| crystal | space group | case | theory | remark | log10 of the vacancies per host atom needed to trap half of the F (100 °C) | log10 of the vacancies per host atom needed to trap half of the F (400 °C) | log10 of the vacancies per host atom needed to trap half of the F (800 °C) |
|---|---|---|---|---|---|---|---|
| CZr | Fm-3m | one F atom captured by the C monovacancy | r²SCAN | not checked against measurements | -56.5 | -30.9 | -19.0 |